TaGaAs [P4/nmm] / DFT (r2SCAN) / bulk modulus B0: 154 GPa
CaCuScTe3 [P2_1/m] / r2SCAN+rVV10 / bulk modulus B0: 45 GPa